{"formula": "Ir2CoTi3Si3", "sg": "P3m1", "xc": "GGA-PBEsol", "computed band gap [eV]": 0.0}
{"formula": "Bi2Sc6SbSe3", "sg": "C2/m", "xc": "HSE06", "computed band gap [eV]": 0.0}
{"formula": "MgSbTe2Br", "sg": "C2/m", "case": "with the lattice vectors of MgSbTe2I", "xc": "DSH", "computed band gap [eV]": 1.9}
{"formula": "In3Cu4", "sg": "I4/mmm", "xc": "r²SCAN", "computed band gap [eV]": 0.0}
{"formula": "CaSnO2", "sg": "Pmmn", "xc": "HSE06", "computed band gap [eV]": 1.1}
{"formula": "LuCaNaH6", "sg": "P-6", "case": "biaxial ε∥ = +1.6%, (11-20) plane", "xc": "WC", "computed band gap [eV]": 2.9}
{"formula": "anatase-type stannic oxide", "xc": "SG4", "computed band gap [eV]": 1.5, "measured": "SnO2 (rutile, P42/mnm): band gap 3.6 eV (single crystal)"}
{"formula": "C18H4Cl4N4S4", "sg": "P-1", "xc": "PBEsol+D3", "computed band gap [eV]": 1.3}
{"formula": "ordered Ga0.5Al0.5Sb0.5As0.5", "sg": "Pmm2", "xc": "HSE06", "computed band gap [eV]": 0.8}
{"formula": "AlNi4Sc2Si3", "sg": "P-4m2", "case": "applied [110]–[001] shear of +3.38%", "xc": "WC", "computed band gap [eV]": 0.0}
{"formula": "IrNiCo", "sg": "P3m1", "xc": "PBEsol+DMFT", "computed band gap [eV]": 0.0}
{"formula": "Al4Pt2NiRh", "sg": "Imm2", "case": "uniaxially strained by -2.4% along [010]", "xc": "HSE06", "computed band gap [eV]": 0.0}
{"formula": "Co3Ni3Ge2Si4", "sg": "Pm", "case": "at 8 GPa", "xc": "GGA-PBEsol", "computed band gap [eV]": 0.0}
{"formula": "Au2U", "sg": "Cmmm", "xc": "HSE06", "computed band gap [eV]": 0.0}
{"formula": "Ta3NbO10", "sg": "Cm", "case": "+0.8% biaxial strain in the (001) plane", "xc": "vdW-DF-cx", "computed band gap [eV]": 1.8}
{"formula": "InZr2N", "sg": "P6_3/mmc", "case": "biaxial ε∥ = +1.6%, (0001) plane", "xc": "GGA-PBEsol", "computed band gap [eV]": 0.0}
{"formula": "Ru3Ti5", "sg": "Im-3m", "xc": "HSE06", "computed band gap [eV]": 0.0}
{"formula": "Ta2In4O11", "sg": "P-1", "xc": "HSE06", "computed band gap [eV]": 3.2}
{"formula": "InSeF", "sg": "C2/m", "xc": "HSE06+D3(BJ)", "computed band gap [eV]": 1.9}
{"formula": "HgCoC4N4Se4", "sg": "I-4", "case": "+1.6% biaxial strain in the (001) plane, other dimensions held", "xc": "HSE06", "remark": "doubtful: the k-points may have missed a band edge, or a crossing of bands", "computed band gap [eV]": 3.2}
{"formula": "Mg2GaAl3O8", "sg": "R3m", "case": "+1.2% biaxial strain in the (10-10) plane", "xc": "HSE06", "computed band gap [eV]": 5.2}
{"formula": "MoVNb2", "sg": "P4/mmm", "xc": "HSE12s", "computed band gap [eV]": 0.0}
{"formula": "Ga2SeSTe", "sg": "Cc", "xc": "HSE06", "computed band gap [eV]": 2.8}
{"formula": "Bi2Zr3As", "sg": "Cmcm", "xc": "M11-L", "computed band gap [eV]": 0.0}